At the transition-state theory with Eckart tunneling on PBE0-D3(BJ)//ωB97X-D3(BJ) level, the gas-phase addition reaction of MoOCl3 with H2O giving Mo(OH)2Cl3 (remark: not checked against measurements; may be far slower at low pressure) shows a common logarithm of the high-pressure limiting rate coefficient in cm³ molecule⁻¹ s⁻¹ at 100 °C of -23.5, a common logarithm of the high-pressure limiting rate coefficient in cm³ molecule⁻¹ s⁻¹ at 200 °C of -21.7, a common logarithm of the high-pressure limiting rate coefficient in cm³ molecule⁻¹ s⁻¹ at 300 °C of -20.3 and a common logarithm of the high-pressure limiting rate coefficient in cm³ molecule⁻¹ s⁻¹ at 400 °C of -19.3.
At the harmonic transition-state theory on optB88-vdW//rev-vdW-DF2 level, the decomposition of adsorbed MoOCl4 to adsorbed MoCl4 and adsorbed O on silicon-terminated tetragonal MoSi2(112) with 12.1 preadsorbed oxygen atoms per square nanometer (lateral cell area: 1.24 nm²) (remark: the same calculation in rev-vdW-DF2 missed its lab check on clean surfaces' barriers; the surface itself rearranges; an adsorbed state may be short-lived; it may split as it lands; the layer has a lower arrangement that the search missed; the barrier may be too high, as the path starts above the reactants' lowest state; may include a further rebuilding of the surface; may be too fast, as any rise to the separated fragments isn't counted) shows a decadic logarithm of the forward rate coefficient in s⁻¹ at 200 °C of -14.9, a decadic logarithm of the forward rate coefficient in s⁻¹ at 300 °C of -9.9 and a decadic logarithm of the forward rate coefficient in s⁻¹ at 400 °C of -6.3.
According to r2SCAN+rVV10//rev-vdW-DF2, the reaction Ru(CH3C(CH)C(CH2)CH3)* → Ru* + CH3C(CH)C(CH2)CH3* on Ru/Si-terminated CsCl-type RuSi(110) (remark: this method puts whole depositions too far uphill) has a reaction energy E_rxn, non-interacting separate adsorbates of 0.81 eV.
According to transition-state theory on ωB97M-V//r2SCAN+rVV10, TaCl5 adsorbed on a full inhibitor layer of (dimethylamino)trimethylsilane (bound by SiMe3(NMe2) + H* → SiC3H9* + C2H7N; 0.7 per nm²) on methylated amorphous SiO2 (a model of SiOCH), with 2.8 Si-CH3 and 1.4 OH per nm² (1.45 nm² cell, gas at 10 Pa) (remark: not checked against measurements; one patch of a glass that a learned potential made; the slab may have a lower form; with estimated vibrations) has a log10(equilibrium coverage) of the molecularly adsorbed species at 400 °C, as a fraction of sites and with reactions neglected of -9.3.
At the ωB97X-D3(BJ) level, the SiHCl3 + CH3OH → SiHCl2OCH3 + HCl TS (protolysis, gas phase) (S = 0 pathway) shows an imaginary frequency magnitude of 231 cm^-1 and a sum of Hirshfeld atomic charges Σq over the fragment from reactant 1 of -0.24 e.
According to LAK on r2SCAN geometries, a Ga atom (bonded to 4 O; 3.07 Å from the defect) at an O vacancy holding two H (charge +2; as one H on metal and a hydroxyl; the missing O was bonded to 3 Ga; nearest metals Ga at 1.8 Å, Ga at 1.9 Å, Ga at 2.4 Å, Ga at 3.1 Å and Ga at 3.5 Å) in glassy Ga2O3 (remark: such values missed their lab check; a learned potential made the glass) has a gallium-71 quadrupolar coupling C_Q of 27.2 MHz.
At the DD-r2SCAN level, iron at an interstitial site (Fe_i) in hexagonal GaN (lowest-energy structure taken separately for each charge) (remark: not checked against measurements) shows a charge-state +3 relaxation volume, Fermi level pinned to the valence band edge of 14.5 Å³, a relaxation volume for q = +3, EF at the CBM of 32.6 Å³, a linear strain dependence of the formation energy under in-plane biaxial tension on (001), defect charge +3, Fermi level pinned at the valence band edge of -386 meV/% and a formation energy change per unit tensile strain under [100] uniaxial stress, q = +3, EF at the valence band maximum of -130 meV/%.
According to ωB97X-D3(BJ), gaseous MoOCl(OtBu) (name: (tert-butoxo)chlorooxomolybdenum) has a Hirshfeld partial charge on molybdenum of 0.73 e, a q_Hirshfeld(terminal O on central Mo) of -0.35 e, a Hirshfeld partial charge on chlorine of -0.27 e, a total Hirshfeld charge of the OC(CH₃)₃ fragment of -0.11 e, a Hirshfeld spin population ρ_spin(Mo) of 1.81 and a Hirshfeld spin on the terminal O bound directly to the central Mo of -0.02.
According to optB88-vdW//rev-vdW-DF2, CH3O overlayer on Ir(211) (lateral cell area: 1.09 nm²) has a mean formation energy per adsorbate at 9.1 per nm², referenced to CH4(g), H2O(g) and H2(g) of 0.89 eV and a mean formation energy per adsorbate at 11.0 per nm², referenced to CH4(g), H2O(g) and H2(g) of 1.24 eV.
According to harmonic transition-state theory on RPBE//rev-vdW-DF2, the reaction NH* + O* → OH* + N* on Si-terminated ZrSi2(021) (axes c < a < b) has a 200 °C forward rate constant per site at unit coverages, log10(k/s⁻¹) of 1.9, a 300 °C forward rate constant per site at unit coverages, log10(k/s⁻¹) of 3.9, a 400 °C forward rate constant per site at unit coverages, log10(k/s⁻¹) of 5.2 and a log10 of the reverse reaction rate per site in s⁻¹ at unit coverages and 300 °C of 8.7.
At the DFT (r2SCAN) level, interstitial H in amorphous InGaZnO4 of low density (4.75 g/cm³) (168-atom sample no. 1) (remark: a learned potential made the glass; not checked against measurements) shows an all-O-site mean energy relative to the global minimum found, q = +1 of 0.67 eV and a σE over all O sites, q = +1 of 0.38 eV.
At the DFT (r2SCAN) level, an O atom (bonded to 1 In, 1 Ga and 1 Zn; to 1 In, 1 Ga and 2 Zn without the defect; 3.18 Å from the defect) at an O vacancy (charge +2; the missing O was bonded to 1 In and 2 Ga; nearest metals Ga at 2.1 Å, In at 2.4 Å, Ga at 2.5 Å, Ga at 3.2 Å and Ga at 3.4 Å) in a-In–Ga–Zn–O with cation ratio In:Ga:Zn = 1:2:1 (remark: such values missed their lab check; a learned potential made the glass) shows a nuclear quadrupole coupling constant C_Q of ¹⁷O of 2.36 MHz and an EFG tensor asymmetry of 0.82.
At the r2SCAN+rVV10 level, an inhibitor layer of ethanol (bound by EtOH + OH* → C2H5O* + H2O) on W native oxide, modeled as a-WO3 with 4.1 OH/nm² (surface cell area 1.46 nm², 0.7 molecules nm⁻²) (remark: one patch of a glass that a learned potential made; this layer may not form) shows a slab HOMO energy vs. vacuum of -7.95 eV and a lowest unoccupied level of the slab relative to vacuum of -5.15 eV.
According to harmonic transition-state theory on r2SCAN+rVV10//rev-vdW-DF2, the decomposition of surface-bound CH3 to surface-bound CH2 and hydrogen adatom on Co(0001) (remark: the same calculation in rev-vdW-DF2 missed its lab check on barriers) has a decadic logarithm of the forward rate coefficient in s⁻¹ at 200 °C of 5.6, a decadic logarithm of the forward rate coefficient in s⁻¹ at 300 °C of 7.0, a decadic logarithm of the forward rate coefficient in s⁻¹ at 400 °C of 8.0 and a log10 of the reverse reaction rate per site in s⁻¹ at unit coverages and 300 °C of 8.6.
According to r2SCAN+rVV10, a single Ru adatom on Cu(111) (unreacted with the surface) (remark: this method missed its lab check) has an atomic binding energy to the surface, referenced to the atom in vacuum (positive if bound) of 3.45 eV.
At the LDA on r2SCAN+rVV10 geometries level, a free-standing (111) film of 3 cation layers cut from polar orthorhombic (Pca21) Hf0.5Zr0.5O2 (polar axis c, Hf and Zr in alternate planes, in-plane lattice relaxed, with areas as cut, bare) (remark: not checked against measurements; includes the effect of the field from its faces' net charge) shows a slab energy in excess of the bulk crystal divided by the total area of both surfaces of 1.399 J m⁻² and an E_rel (reference: bulk monoclinic P21/c) of 704.0 meV per cation.
At the r2SCAN with HSE06 band edges level, titanium at an interstitial site (Ti_i) in monoclinic B4C (space group Cm, #8) (at the chemical-potential limit giving the lowest formation energy, Δμ(Ti) = -3.05 eV (elemental reference)) (remark: a lower state may be missing; an unsure finite-size correction; not checked against measurements) shows a formation energy (charge +4, Fermi level at VBM) of 3.84 eV, a formation energy (charge +3, Fermi level at VBM) of 4.09 eV and a formation energy (charge -4, Fermi level at VBM) of 21.95 eV.
At the hybrid DFT (HSE06) level, the vacancy-fluorine pair (V_Si–F_i) in 4H-SiC (4H polytype, charge -1, spin 1, on the hexagonal site of Si, about Cs symmetry, nucleus: C with 3 Si at 1.81 to 1.83 Å, with the most spin, mean of 3 alike) shows an isotropic ¹³C hyperfine coupling constant of 55.6 MHz, a ¹³C anisotropic hyperfine parameter b (A∥ = a + 2b) of 24.3 MHz, a spin density integrated over the atom's Voronoi cell of 0.530 electrons, a PAW-sphere s spin population of the atom of 0.024 electrons and a p-projected spin magnetization within the atom's PAW sphere of 0.276 electrons.
At the DD-r2SCAN level, technetium at the silicon position (Tc_Si) in zinc-blende SiGe (ordered-alloy cell, N↑ − N↓ equivalent to 2 μB with defect charge +1 and 1 μB with defect charge 0) shows a mass-weighted lattice relaxation ΔQ between the +1 and 0 charge states of 0.95 amu^½ Å and a maximum atomic displacement between charge states +1 and 0 of 0.04 Å.
According to LC-ωPBE-D3(BJ)/SMD//B3LYP-D4, the aqueous wet-etch step in which water, with help from NH3, breaks the Si-O bond of the low-k OSG model Si(CH3)(OH)2-OSiH3 (microsolvated by 3 extra waters, 1 mol/L etchant, associative route) (remark: this method missed its lab check) has a ΔG(separated reactants → reactant complex) at 25 °C of 14.1 kJ/mol, a G_rel of the Si–O bond-forming, H-transfer transition state TS1 (25 °C, zero at separated reactants) of 62.2 kJ/mol, a ΔG of the adduct intermediate with respect to the separate reactants at 25 °C of 61.6 kJ/mol, a ΔG_TS2 relative to the free reactants (Si-O breaking, T = 25 °C) of 70.5 kJ/mol and a Gibbs free energy of the product complex relative to the separated reactants at 25 °C of 24.7 kJ/mol.
According to r2SCAN+rVV10, Ge:Hf0.5Zr0.5O2 in the antipolar Pbca phase, 18.8 cation% Ge (relaxed lattice parameters and positions (zero stress), one Hf13Zr13Ge6O64 SQS, no configurational averaging) has a cell volume normalised by the number of cation sites of 32.51 Å³.
At the CCSD(T)//ωB97X-D3(BJ) level, gas-phase AlI2 fragmenting into AlI and atomic iodine (remark: not checked against measurements) shows a bond dissociation energy D_0 of 1.58 eV.
According to r2SCAN+rVV10, the reaction Al-O + H2O → Al-OH + H-O of one molecule with one Al-O bond in Zr2Al2O7 with an amorphous structure (at one 1.81 Å bond picked as typical, with the attacked Al bonded to 5 O, and the leaving O to 1 Al and 2 Zr at angles of 112° and 133° to the bond, with the molecule beside it, before it reacts) (remark: a learned potential made the glass; other bonds change too) has a net Bader charge of the aluminum atom under attack of 2.51 e, a Bader effective charge of the departing O atom of -1.41 e, a Bader charge of the oxygen from the molecule of -1.39 e and a Bader effective charge of the H atom that undergoes transfer of 0.63 e.
According to RPBE//rev-vdW-DF2, the reaction CH2CHCO* + O* → CH2CCO* + OH* on Rh(111) (remark: not checked against measurements) has a reaction energy E_rxn, non-interacting separate adsorbates of 0.40 eV.
At the dielectric-dependent r2SCAN hybrid on r2SCAN geometries level, the non-dissociated screw dislocation in cubic InP (space group F-43m, #216) (Burgers vector 1/2⟨110⟩, line along ⟨110⟩, core structure: shuffle set, in the middle of a six-membered ring, dipole array with cores 20 Å apart) (remark: the same calculation in HSE06 missed its lab check) shows a highest occupied electronic state referenced to the bulk valence band edge (bulk Eg = 1.5 eV) of 0.16 eV and a lowest unoccupied state above the bulk valence band maximum, for a bulk band gap of 1.5 eV of 1.28 eV.
According to ωB97X-D3(BJ), the reactant-side complex on the gas-phase pathway from Al(CH3)3 + cyclo[NHSiH2NHSiH2] to Al(NHSiH2NHSiH2CH3)(CH3)2 (singlet; second reactant: a molecular model of a silazane ring of two Si; surface modeled: silicon nitride) has a sum of Hirshfeld atomic charges Σq over the fragment from reactant 1 of -0.29 e.
At the PBE0-D3(BJ)/SMD//B3LYP-D4 with no outer waters level, the aqueous conversion of [Cu(C6H4O2)(H2O)2] (distorted tetrahedral, doublet, ligand bound by 2 phenolic O) to [Cu(C6H4O2)(H2O)] (T-shaped, doublet, ligand bound by 2 phenolic O) (balanced by liquid water; ligand, in any protonation state: catecholate) (remark: not checked against measurements; a ligand is largely a radical, so the oxidation state is only formal) shows a standard free energy change ΔG° at 25 °C of -6.1 kJ/mol.
According to a collision-limit estimate on PBE0-D3(BJ) with Lindemann falloff, the gas-phase reaction NbF3 → NbF2 + F (remark: not checked against measurements; a ground state's spin is unsure) has a log k upper limit (base 10, k in s⁻¹) at 300 °C and 100 Pa N2 of -35.1.
At the transition-state theory with Eckart tunneling on r2SCAN-D4//ωB97X-D3(BJ) level, the gas-phase silylation Ir(EtCp)(chd) + SiH4 → Ir(SiH3)(chd) + EtCpH (EtCpH: 1-ethylcyclopentadiene, chd: 1,3-cyclohexadiene) (remark: not checked against measurements; in ωB97M-V at 300 °C it's limited by the products' separation, so only an upper bound; part of the path wasn't followed, so the barrier may be higher) shows a common logarithm of the high-pressure limiting rate coefficient in cm³ molecule⁻¹ s⁻¹ at 100 °C of -33.5, a common logarithm of the high-pressure limiting rate coefficient in cm³ molecule⁻¹ s⁻¹ at 200 °C of -27.7, a common logarithm of the high-pressure limiting rate coefficient in cm³ molecule⁻¹ s⁻¹ at 300 °C of -24.0 and a common logarithm of the high-pressure limiting rate coefficient in cm³ molecule⁻¹ s⁻¹ at 400 °C of -21.4.
According to harmonic transition-state theory on optB88-vdW//rev-vdW-DF2, the reaction Zn(N(CH3)2)(C2H5)* → Zn(N(CH3)2)* + C2H5* on Mo(110) (remark: the same calculation in rev-vdW-DF2 missed its lab check on barriers) has a decadic logarithm of the forward rate coefficient in s⁻¹ at 200 °C of 8.0, a decadic logarithm of the forward rate coefficient in s⁻¹ at 300 °C of 8.6, a decadic logarithm of the forward rate coefficient in s⁻¹ at 400 °C of 9.0, a log10 of the reverse reaction rate per site in s⁻¹ at unit coverages and 300 °C of 5.3 and a log10 of the reactive uptake coefficient per gas-surface collision at T = 300 °C of 0.0.
At the transition-state theory on r2SCAN+rVV10 level, the ligand transfer F* + Hhfac → hfac* + HF, which hands hfac to a top Hf atom (originally bonded to 6 F) on HfF4(-111) (1.78 nm² cell) (remark: this method missed its lab check on barriers) shows a log10 k (k in s⁻¹) at 150 °C, starting from the adsorbed state of 4.7, a log10 k (k in s⁻¹) at 250 °C, starting from the adsorbed state of 6.1 and a log10 k (k in s⁻¹) at 350 °C, starting from the adsorbed state of 7.1.
According to DFT (r2SCAN), As on Ge's site next to interstitial H in rutile GeO2 (space group P42/mnm) (charge 0) has a Bader partial charge q on one oxygen atom lying 1.2 Å from the defect center of -1.29 e, a Bader partial charge q on one oxygen atom lying 1.8 Å from the defect center of -1.26 e, a Bader partial charge q on one oxygen atom lying 2.2 Å from the defect center of -1.27 e, a Bader partial charge q on one germanium atom lying 2.4 Å from the defect center of 2.59 e, a Bader partial charge q on one oxygen atom lying 2.5 Å from the defect center of -1.26 e and an O Bader charge (mean of 2 atoms, 2.6 Å from defect centre) of -1.29 e.